First-principles data

Al-substituted rutile TiO<sub>2</sub> (8-f.u. supercell, 2 Al_Ti, 1 oxygen vacancy) (most stable configuration found, (100)-oriented film pseudomorphic on RuO<sub>2</sub>, P1 symmetry, axes of the ideal rutile cell) was studied in r2SCAN+rVV10 (remark: not checked against measurements; functionals give different space groups), where its lattice parameter along the a axis equals 4.457 angstrom, its length of lattice vector b equals 4.467 angstrom, its unit-cell edge length c equals 3.106 angstrom, its cell volume divided by the number of formula units equals 30.90 Å³ and its maximum deviation from 90° of the angles between lattice vectors equals 1.7 deg.
gas-phase cleavage of the parent ion TaClBr⁺ into the fragment ion TaCl⁺ and atomic Br was studied in ωB97M-V//ωB97X-D3(BJ) (remark: not checked against measurements), where its 0 K dissociation energy equals 4.12 eV.
Within PBEsol (partly with r2SCAN force constants) + T-matrix and Boltzmann transport, Y on C's site in 3C-SiC (F-43m) (charge +3, Y relaxed off the site, no free-carrier scattering, 1e20 defects/cm³) (remark: the same calculation in r2SCAN missed its lab check on dopants that give free carriers; the defect's scattering is probably a little low; may not be converged in the phonon mesh; from a small supercell, whose images affect the defect strongly) is found to have a lattice thermal conductivity at 300 K with defect scattering from force-constant changes only of 172 W/(m·K).
Hf<sub>5</sub>Si<sub>3</sub> (P6<sub>3</sub>/mcm, no. 193) (r²SCAN geometry) was studied in DFT-r2SCAN, where its mean Fermi velocity v<sub>F</sub> equals 4.40 ×10⁵ m/s.
Within r2SCAN ΔSCF on r2SCAN+rVV10 geometries, a C atom (in a molecule with no bond to the surface; bonded to 3 H and N; one of 8 alike) of intact adsorbed Mo(NMe2)4 on a-SiO<sub>2</sub> with OH coverage of 4.1 nm⁻² (coverage = 0.69/nm2) (remark: not checked against measurements; one small patch, and a learned potential made the glass; the surface is metastable, as it has a lower form; at best metastable, as a reacted form is lower) is found to have a core-level C 1s binding-energy shift (relative to C bonded to 3 H and N in gaseous Mo(NMe2)4) of 0.30 eV, an initial-state part of the C 1s shift (relative to C bonded to 3 H and N in gaseous Mo(NMe2)4) of 0.92 eV and a final-state (screening) part of the C 1s shift (relative to C bonded to 3 H and N in gaseous Mo(NMe2)4) of -0.62 eV.
The reaction Si-O + NH3 → Si-NH2 + H-O of one molecule with one Si-O bond in organosilicate glass (SiCOH) with CH3/Si = 2/3 (Si<sub>27</sub>C<sub>18</sub>O<sub>45</sub>H<sub>54</sub> model) (for one 1.63 Å Si–O bond chosen for its low-energy transition state, attacked Si coordinated by 4 O, leaving O by 2 Si, Si–O–Si angle 126°) was studied in rev-vdW-DF2 on r2SCAN+rVV10 geometries (remark: barely checked against measurements; the glass is a bond-switching model; probably about 0.2 eV too low, to judge by coupled cluster on molecules), where its reaction barrier measured from the free molecule and the empty glass equals 0.90 eV and its activation barrier ΔE‡ referenced to the molecule's most stable precursor state at the bond equals 1.27 eV.
polar orthorhombic (Pca21) HfO2 with Ba on 3.12% of the cation sites and compensating vacancies on 1.56% of the O sites ((001) film at -2% biaxial strain, one quasi-random Hf31BaO63 cell, uniform polarization reversal with oxygen crossing the cation planes, through Pbcm) was studied in r2SCAN+rVV10, where its average relative displacement of anions and cations on polarization reversal equals 0.653 angstrom and its mean effective charge of an anion over its switching displacement equals -2.00 e.
Within harmonic transition-state theory on r2SCAN+rVV10//rev-vdW-DF2, *Ti(CH<sub>3</sub>)Cl<sub>3</sub> → *Ti(CH<sub>2</sub>)Cl<sub>3</sub> + *H on the N/Ti-terminated TiN(100) facet (remark: the same calculation in rev-vdW-DF2 missed its lab check on barriers) is found to have a log10(k<sub>1</sub>/s⁻¹), forward step, T = 200 °C of -1.3, a log10(k<sub>1</sub>/s⁻¹), forward step, T = 300 °C of 1.1, a log10(k<sub>1</sub>/s⁻¹), forward step, T = 400 °C of 2.8, a log10 of the reverse rate coefficient in s⁻¹ per surface site at 300 °C, for unit coverages of the reacting species of 7.6 and a log₁₀ of the surface reaction probability per collision from the gas phase at 300 °C of 0.0.
dinickel boride (I4/mcm, no. 140) (monocrystalline with (101) top facet, current flow along [11-1], zero surface specularity) was studied in r2SCAN + a Boltzmann size-effect model (remark: not checked against measurements; its bulk resistivity comes from a calculation that missed its lab check), where its 295 K resistivity of a square nanowire, 5 nm × 5 nm cross-section equals 28.4 micro-ohm cm, its 295 K resistivity of a square nanowire, 10 nm × 10 nm cross-section equals 18.3 micro-ohm cm and its 295 K resistivity of a square nanowire, 20 nm × 20 nm cross-section equals 13.2 micro-ohm cm.
Within r2SCAN+rVV10, SiH<sub>4</sub>/a-Al<sub>2</sub>O<sub>3</sub> (7.2 F nm⁻²) (not dissociated, surface concentration 0.90E14 cm-2) (remark: one small patch, and a learned potential made the glass; the surface is metastable, as it has a lower form) is found to have a shortest H(adsorbate)-Al(surface) bond length of 1.98 angstrom and a largest Si-H bond length change upon adsorption of 0.032 angstrom.
Within HSE06 (partly with r2SCAN force constants) + T-matrix and Boltzmann transport, P on As's site in zinc-blende GaAs (F-43m) (neutral, 1e20 defects/cm³) (remark: the same calculation in r2SCAN missed its lab check) is found to have a reduction in lattice thermal conductivity at 300 K of 12 % and a defect-induced thermal resistivity at 300 K of 3.1 m K/kW.
The reaction Si-H* + SiH3Cl → Si-Cl* + SiH4 on Si(110) at 1 ML H coverage (one H on every top-layer Si) (in-plane cell area 1.25 nm², pressure of the gas 10 Pa) was studied in transition-state theory on ωB97M-V//r2SCAN+rVV10 (remark: r2SCAN+rVV10 missed its lab check on sticking probabilities), where its log10 of the net rate per site in s⁻¹ at 150 °C, for this reaction in the absence of competing ones equals -20.9, its log10 of the net rate per site in s⁻¹ at 250 °C, for this reaction in the absence of competing ones equals -16.8, its log10 of the net rate per site in s⁻¹ at 350 °C, for this reaction in the absence of competing ones equals -13.9 and its log10 of the net rate per site in s⁻¹ at 450 °C, for this reaction in the absence of competing ones equals -11.8.
Within transition-state theory on ωB97M-V//r2SCAN+rVV10, tricarbonyl(cycloheptatriene)molybdenum adsorbed on amorphous Ta<sub>2</sub>O<sub>5</sub> with 4.7×10¹⁴ OH/cm² (slab cell with a surface area of 1.27 nm²) (remark: not checked against measurements; one patch of a glass that a learned potential made; the slab has a lower form) is found to have an Arrhenius E<sub>a</sub> for molecular desorption at 250 °C of 1.32 eV, a log10 of the first-order rate constant for molecular desorption in s⁻¹ at 150 °C of 3.0, a log10 of the first-order rate constant for molecular desorption in s⁻¹ at 250 °C of 6.0, a log10 of the first-order rate constant for molecular desorption in s⁻¹ at 350 °C of 8.1 and a log10 of the first-order rate constant for molecular desorption in s⁻¹ at 450 °C of 9.5.
a perovskite SrHfO<sub>3</sub> supercell of 8 formula units with 2 Sr replaced by Y and another 1 Sr removed (lowest-energy configuration found, zero stress, space group Pm, pseudocubic axes with a ≤ b ≤ c) was studied in DFT (LDA) (remark: not checked against measurements; includes local shifts around the defects), where its polar displacement parallel to a averaged over hafnium sites equals 0.035 angstrom, its mean polar displacement Δ_Hf along b equals 0.000 angstrom, its mean Hf polar displacement along the c axis equals 0.037 angstrom and its formal-charge ionic polarization equals 12.7 μC cm⁻².
Within LAK on r2SCAN geometries, a Ga atom (bonded to 4 O; to 5 O without the defect; 2.54 Å from the defect) at an O vacancy holding one H (charge -1; as H on metal; the missing O was bonded to 2 In, 1 Ga and 1 Zn; nearest metals Zn at 1.9 Å, In at 2.0 Å, In at 2.5 Å, Ga at 2.6 Å and Zn at 3.2 Å) in amorphous InGaZnO_x (In/Ga/Zn molar ratio 2/1/2) (remark: such values missed their lab check; a learned potential made the glass; metals trap two of the electrons, and in HSE06 such forms are almost never as stable as charge +1) is found to have a C_Q(⁷¹Ga) of -22.5 MHz.
Within r2SCAN+rVV10, Sn at the Cu(111)/h-BN interface (coherent, 2 BN layers) (Γ = 1/0.66 atoms/nm², 1:1 interface supercell, twisted by 0°, BN lattice strained 0.7% and 0.7%) (remark: not checked against measurements; an idealized interface, with no sites tried inside the BN; includes a transfer of charge that parted faces wouldn't have) is found to have a free-surface segregation energy of a substitutional solute in bulk copper, segregated to the BN fracture surface (negative if bound) of 2.46 eV.